DFT results

Hf1 Mg1 Ni1 Pd1 (No. 35) by r2SCAN => mean distance from Ni to its 14 nearest neighbours 2.953 Å